## O-atom transfer IrCl(CO)2(g) + N2O(g) → IrOCl(CO)2(g) + N2(g)
CCSD(T)//ωB97X-D3(BJ) results
remark: the same calculation in ωB97M-V missed its lab check on activation energies; strong spin-orbit coupling is left out; a far lower saddle may exist; its basis overbinds saddles with such heavy atoms, so the barrier is probably too low
enthalpy barrier at 298 K with respect to the free reactants on the triplet potential energy surface: 191.6 kJ mol⁻¹

## protonolysis reaction SiClI(CH3)2(g) + HI(g) → SiClI2CH3(g) + CH4(g)
r2SCAN-D4//ωB97X-D3(BJ) results
remark: the same calculation in ωB97M-V missed its lab check on activation energies
enthalpy of activation at 298 K (singlet pathway, from separated reactants): 169.1 kJ mol⁻¹